With EAM (force field), we obtain for orthorhombic FeCo3 (space group Pmm2) (-1% biaxial strain in the (001) plane) a strain energy of 1.628 meV atom⁻¹ and a ⟨σ_∥⟩ (tension positive) of -2.535 GPa.
Calculations on MgSnS2 (space group P4mm) with MS2 (remark: doubtful) yield an electron effective mass of 0.28 m0.
With PBE, we obtain for L12 AlNi3 a ΔH_f of -0.43 eV/atom. As measured, it has a formation enthalpy of -153.1 kJ/mol.
With r2SCAN, we obtain for a sheet of ZrSnSe4 (+2.4% uniaxial strain in its plane, at right angles to a shortest lattice vector) a N(E) within ~0.2 eV of E_F of 0.162 states/eV per atom.
Calculations on Ti3AlC2 (space group P63/mmc) with RPBE (remark: doubtful: it includes the strain energy of another functional's geometry) yield a ΔH_f of -0.79 eV/atom.
With PBEsol, we obtain for trigonal ScCu2GaO4 (space group P312) an average volume per atom of 11.8 Å³/atom.
Calculations on W2SeTe3 (space group P3m1) (-3% uniaxial strain along [1-100]) with HSE06@PBE yield a theoretical E_g (direct) of 1.567 eV.
With PW91, we obtain for orthorhombic ZrTaSi2 (space group Pmmm) a N(E) within ~0.2 eV of E_F of 0.528 states/eV per atom and a mean Fermi speed of 5.686 10⁵ m/s.
With SCAN, we obtain for hexagonal Mg7Li (space group P-6m2) a N(E) within ~0.2 eV of E_F of 0.354 states/eV per atom.
With PBEsol, we obtain for trigonal KAgCl2 (space group P-3m1) an orientationally averaged effective hole mass (harmonic average) of 1.364 m0, a VRH shear modulus G of 6.36 GPa, a polycrystalline Young's modulus (Hill) of 17.95 GPa, an elastic stiffness constant C11 of 45.04 GPa and an elastic stiffness constant C12 of 28.11 GPa.
With PBE, we obtain for C15 TiCo2 a unit-cell edge length a of 6.663 Å, a crystal density of 7.444 g/cc and a nearest-neighbor distance averaged over all atoms of 2.491 Å. Experiment gives it a = 6.704 Å (cubic).
With PBE, we obtain for orthorhombic V3O2F4 (space group Pmn2_1) a net magnetization of 0.78 μB per atom.